Compound, Symmetry, Theory, Result
K3Ce3HgSe8, C2/m, r2SCAN+rVV10, DOS at the Fermi level 0.74 per eV per atom
Cs6ZnF8, R-3, r2SCAN shifted to the HSE06 gap, "direct-transition absorption onset at α = 1 × 10⁴ cm⁻¹ 7.65 eV; theoretical absorption onset relative to the band gap 0.59 eV; direct-transition absorption onset at α = 10 × 10⁴ cm⁻¹ 8.20 eV; coefficient of direct absorption for 589 nm light 0.00 per μm; ideal solar cell efficiency η (thickness L = 0.5 μm, direct absorption) 0.0 %"
YMg2Pd5, I4/mmm, r²SCAN, average Bader volume of Y 13.5 Å^3; average Bader volume of Mg 5.4 Å^3; average Bader volume of Pd 21.4 Å^3
Rb4Au2SbP, Amm2, HSE, theoretical minimum direct band gap 1.60 eV; theoretical energy gap including spin-orbit interaction 1.52 eV; theoretical lowest direct bandgap including spin-orbit interaction 1.52 eV
LiNpSbS4, Imma, r2SCAN+rVV10, n(Np 6d) per atom summed over filled states 2.3; n(Np 5f) per atom summed over filled states 3.9; normalized first moment of the occupied Np 5f projected density of states about the VBM -1.41 eV; n(Sb 5s) per atom summed over filled states 1.9; normalized first moment of the occupied Sb 5s projected density of states about the VBM -8.06 eV; n(Sb 5p) per atom summed over filled states 2.2
AgBiCl4, C2/c, r2SCAN with spin–orbit coupling, r2SCAN band gap with spin-orbit coupling 2.28 eV
CsLaGeI6, P312, r2SCAN+rVV10, conduction-band effective mass parallel to the ab plane 1.8 mₑ; m_e*[001] 2.4 mₑ
Rb3Ca2I2Cl5, I4/mmm, HSE, theoretical VBM–CBM gap 5.27 eV
ScHf, Pmmn, r²SCAN, small-sphere absorption in water over the 400–700 nm range 13 μm²/μm³; small-sphere absorption in water over the 700–1350 nm range 6.0 μm²/μm³
LiGdPt4, F-43m, r²SCAN, magnetization M 1.21 μB/atom
SrCeO2I, Cmcm, HSE, size of the largest magnetic moment inside any cerium atomic sphere 0.92 Bohr magnetons
Y6NiTe2, P-62m, r2SCAN+rVV10, elastic modulus c11 105 GPa; elastic modulus c12 45.9 GPa; elastic modulus c13 39.7 GPa; elastic modulus c33 110 GPa; elastic modulus c44 49.6 GPa